We ran LDA (VWN)+U on MnZnCl2Br2 (C2/m) and found that its net magnetic moment is 0.83 μB/atom. We ran PET-OMat-S (machine-learned potential) on MgGeO2 (Amm2) (at 10 GPa) and found that its volume is 10.9 Å³/atom.